Simulation summary

hexagonal lanthanum sesquioxide [P-3m1, trigonal], V_O–Si_La, charge 0, spin 1/2, on the O site with 4 La at a mean 2.39 Å, about Cs symmetry, nucleus: La with 7 O at 2.33 to 2.77 Å, 3.85 Å from the atom with the most spin, mean of 2 alike by r2SCAN on HSE06 geometries (remark: hardly checked against measurements for such a metal; this charge is never the stable one; the orbital term is left out, and may be large; the isotropic part lacks core polarization) => ¹³⁹La Fermi contact hyperfine coupling 15.5 MHz, anisotropic ¹³⁹La hyperfine coupling constant b (A∥ = a + 2b) -0.36 MHz